Simulation summary

Formula; Symmetry; Case; Theory; Remark; Defect formation energy [eV]
NbCoAs; Pnma; point defect V_{Nb}⁰, supercell size: 24 atoms, reference: pure elements; GGA-PBEsol; -; 1.06
Ti10PdSb5; C2; point defect C_{i}⁰, supercell size: 32 atoms, reference: pure elements; OFR2; doubtful: it includes the strain energy of another functional's geometry; 0.82
Co3Si; Pm-3m; point defect V_{Co}⁰, 32-atom supercell, Co-rich conditions; GGA-PBEsol; -; 1.65
Ga3NPAs; P3m1; point defect V_{P}⁰ (site 1 of 2), supercell size: 48 atoms, reference: pure elements; r²SCAN; doubtful; 3.24
Cu4TeSe5; Pmmn; point defect V_{Te}⁰, supercell size: 40 atoms, reference: pure elements; LDA; doubtful: it includes the strain energy of another functional's geometry; 0.82
Cd5B3O9Cl; Cm; point defect Cd_{i}⁰, supercell size: 36 atoms, reference: pure elements; rev-vdW-DF2; doubtful: it includes the strain energy of another functional's geometry; 4.01
MgIrZn; C2/m; point defect Mg_{Zn}⁰, supercell size: 36 atoms, reference: pure elements; PET-OMAD-S (machine-learned potential); -; 0.47
Ba2GeTe5; Cm; point defect V_{Te}⁰ (site 2 of 4), supercell size: 32 atoms, reference: pure elements; MS1; doubtful: it includes the strain energy of another functional's geometry; 0.13
TaVW4Mo2; P-4m2; point defect Vac_{W}⁰ (site 3 of 3), supercell size: 32 atoms, reference: pure elements; HSE; doubtful: it includes the strain energy of another functional's geometry; 4.41
Fe5Co5PtNi; Imm2; neutral Ni-on-Co antisite (site 3 of 5), 24-atom cell, from the pure elements; GGA-PBEsol; -; 0.31
Ta3W2Mo2P7; P3m1; neutral B interstitial, 42-atom cell, from the pure elements; HSE; doubtful: it includes the strain energy of another functional's geometry; 2.09
gadolinium orthoaluminate (GdAlO3); Imma; point defect V_{O}⁰ (5-fold site), supercell size: 40 atoms, reference: pure elements; MACE-MPA-0 (machine-learned potential); -; 6.18